Calculated properties

RbKAs2F8 (#5)
functional: HSE06
calculated band gap: 6.27 eV

GaAl2N2P (#156), -2.25% uniaxial strain along [11-20], other dimensions held
functional: LDA
mean density of states in a window of roughly ±0.2 eV centred on EF: 0.101 states/eV per atom
elastic strain energy: 5.073 meV atom⁻¹
uniaxial stress σ (positive in tension): -5.270 GPa